Calculated properties

F-decorated As vacancy near the Al$_2$O$_3$ interface on the As-terminated GaAs(001) surface, at a depth of 0.7 Å in GaAs, measured from interface 1 between its upper As-terminated (001) face and Al$_2$O$_3$
functional: TASK
remark: one site in one model; shallow levels aren't counted; its depth differs with its charge
equilibrium defect charge state across the full band gap of GaAs: 0.00 e